First-principles data

Formula & Symmetry & Case & Method & Relative volume variation [%] \\
\hline
intermetallic Pd$_2$AuZn$_3$ & P4/mmm, No. 123 & at 2.5 GPa & r²SCAN & -1.594 \\
SrZnO2 & R-3m & at 6 GPa & HSE06 & -8.385 \\